First-principles data

uptake of one C6H13NO4 molecule by [Hf(OH)4(H2O)2](aq) to produce [Hf(C6H10NO4)(OH)(H2O)2](aq) with loss of 3 H2O, ligand, in any protonation state: bicinate | LC-ωPBE-D3(BJ)/SMD//B3LYP-D4 with no outer waters (remark: not checked against measurements, and ωB97M-V/SMD's mean absolute error on binding constants is 9.3 log units) | log10 of the equilibrium constant at 25 °C: 9.3
[VO(OH)3](aq) + C4H6O6 ⇌ [VO(C4H4O6)(OH)(H2O)2](aq), ligand, in any protonation state: L-tartrate | ωB97M-V/SMD//B3LYP-D4 with 12 explicit outer waters (remark: not checked against measurements, and ωB97M-V/SMD's mean absolute error on binding constants is 2.5 log units) | log10 of the equilibrium constant at 25 °C: 3.0 | standard Gibbs energy of reaction at 25 °C: -17.2 kJ/mol
the aqueous equilibrium [MoO(OH)3(H2O)] + C4H6O6 ⇌ [MoO(C4H4O6)(OH)(H2O)2] + H2O, ligand, in any protonation state: L-tartrate | r2SCAN-D4/SMD//B3LYP-D4 with no outer waters (remark: not checked against measurements, and ωB97M-V/SMD's mean absolute error on binding constants is 9.3 log units) | log10 of the equilibrium constant at 25 °C: 4.1
uptake of one C10H16N2O8 molecule by [Sn(OH)4(H2O)2](aq) to produce [Sn(C10H12N2O8)(H2O)2](aq) with loss of 4 H2O, ligand, in any protonation state: ethylenediaminetetraacetate | ωB97M-V/SMD//B3LYP-D4 with 12 explicit outer waters (remark: not checked against measurements, and ωB97M-V/SMD's mean absolute error on binding constants is 2.5 log units) | log10 of the equilibrium constant at 25 °C: 16.1 | standard Gibbs energy of reaction at 25 °C: -91.8 kJ/mol